Simulation summary

r²SCAN+rVV10 run on Ba(O2)F3 (P-1) finished: vibrational free energy at 50 K = 49 meV per atom, vibrational free energy at 100 K = 45 meV per atom, vibrational free energy at 200 K = 27 meV per atom, vibrational free energy at 298 K = -1 meV per atom, vibrational free energy at 600 K = -126 meV per atom, vibrational free energy at 1000 K = -349 meV per atom
r²SCAN+U run on Fe2Sr2BaO6 (I4/mmm) finished: vibrational free energy at 50 K = 51 meV per atom, vibrational free energy at 100 K = 49 meV per atom, vibrational free energy at 200 K = 37 meV per atom, vibrational free energy at 298 K = 16 meV per atom, vibrational free energy at 600 K = -87 meV per atom, vibrational free energy at 1000 K = -282 meV per atom
r²SCAN+rVV10 run on Ta2FeS6 (Cm) finished: vibrational free energy at 50 K = 49 meV per atom, vibrational free energy at 100 K = 47 meV per atom, vibrational free energy at 200 K = 36 meV per atom, vibrational free energy at 298 K = 16 meV per atom, vibrational free energy at 600 K = -86 meV per atom, vibrational free energy at 1000 K = -279 meV per atom
r2SCAN run on CoYbGe2 (Cmcm) finished: vibrational free energy at 50 K = 28 meV per atom, vibrational free energy at 100 K = 23 meV per atom, vibrational free energy at 200 K = 0.0 meV per atom, vibrational free energy at 298 K = -33 meV per atom, vibrational free energy at 600 K = -178 meV per atom, vibrational free energy at 1000 K = -430 meV per atom